Computed values

According to GGA-PBEsol, NiTaSi2 (I4/mmm) (7.5 GPa) has a volume of 13 Å³ per atom. At the GGA-PBE level, Al3YN4 (P3m1) shows a formation energy of -1.3 eV per atom. At the PET-OMat-S (machine-learned potential) level, ordered Ge1.5Si1.5N4 (C2) shows an elastic Debye temperature of 790.0 K. At the GGA-PBE level, a sheet of SnNbSe4 shows a mean distance to the nearest neighbour of 2.609 Å, a height between the outermost atoms of 3.184 Å, a lattice constant a of 3.701 Å, a lattice constant b of 6.813 Å and a mean distance from the Se site to its 3 nearest neighbours of 2.707 Å. At the LAK level, InBAsSb (R3m) (remark: doubtful: the gap is so narrow that the bands may be inverted) shows a hole mass (harmonic mean over directions) of 0.080 m_e. At the rSCAN level, ReMoS2Se2 (P-6m2) (remark: doubtful: it includes the strain energy of another functional's geometry) shows a formation energy of -0.5 eV per atom. At the LDA level, BiY (Fm-3m) (at the lattice parameters of YSb) shows a density of states within about 0.2 eV of the Fermi level of 0.145 states/eV per atom. At the GGA-PBE level, ordered PtGe0.5Si0.5 (Pmc2_1) (+3.38% shear deformation between [001] and [100]) shows a density of states within about 0.2 eV of the Fermi level of 0.234 states/eV per atom. According to r2SCAN+SOC, a sheet of Bi2SbAsSe3Te3 (remark: doubtful) has a hole mass (harmonic mean over directions) of 0.564 m_e. At the LDA level, ordered Cd0.5Zn0.5S0.5Se0.5 (Pmm2) shows an elastic Debye temperature of 249.8 K. At the MACE-MPA-0+D3(BJ) (machine-learned potential) level, Y2SiGeO7 (Cm) shows a lowest optical phonon at the zone centre (negative if imaginary) of 95.62 cm⁻¹. According to GGA-PBEsol, L10 PdFe has a magnetic moment of 1.6 μB per atom. In the lab, PdFe (disordered fcc, Fm-3m) shows a saturation moment per atom of 1.5 μB (298 K, atomically disordered). According to HSE, ordered CuIn0.5Ga0.5O2 (P2/m) has a calculated band gap of 2.0 eV. At the GFN1-xTB (tight binding) level, ordered AlP0.5As0.5 (Cm) shows an elastic Debye temperature of 391.6 K. According to HSE06@PBE, ordered In1.5Al0.5O3 (R3) (ε_biax = -3.6% in the (0001) plane, all other strains zero) has a calculated band gap of 3.9 eV. According to PET-OMat-S (machine-learned potential), ordered InP0.5As0.5 (P-4m2) (+2.25% [001] uniaxial strain) has a lowest optical phonon at the zone centre (negative if imaginary) of 59.78 cm⁻¹. According to LDA, BeBaTe2 (R-3m) has a hole mass (harmonic mean over directions) of 0.187 m_e. At the GGA-PBEsol level, ZrCu (Cm) shows a shortest distance from Cu to another atom of 2.518 Å. At the GGA-PBEsol level, GeSi2O6 (C2) (remark: doubtful) shows a hole mass (harmonic mean over directions) of 3.362 m_e. At the MACE-MPA-0 (machine-learned potential) level, famatinite-type Ga0.75Al0.25As (+3% uniaxial deformation along [100], cell otherwise fixed) shows an energy relative to the unstrained cell of 5.872 meV/atom and a uniaxial stress, positive in tension of 2.556 GPa. At the GGA-PBEsol level, GeSi5 (I-4m2) (2 GPa) shows a lattice constant a of 3.842 Å, a lattice constant c of 16.27 Å, a density of 2.946 g/cm³, a mean distance to the nearest neighbour of 2.346 Å, a shortest distance from Ge to its first shell of neighbours of 2.371 Å and a longest distance from Ge to its first shell of neighbours of 2.371 Å. According to r²SCAN, Pt3Ti3Ge2Si (C222_1) (remark: doubtful: it includes the strain energy of another functional's geometry) has an energy relative to the I-4m2 order of -1.306 meV/atom. At the r2SCAN+D3(BJ) level, W3MoS2Te6 (Pm) (-3.6% uniaxial strain along [100]) shows a density of states within about 0.4 eV of the Fermi level of 0.205 states/eV per atom, an energy relative to the unstrained cell of 15.70 meV/atom and a uniaxial stress, positive in tension of -5.744 GPa. At the PET-OMat-S (machine-learned potential) level, ordered Cd0.5Zn0.5WO4 (P2) shows a bulk modulus of 122 GPa.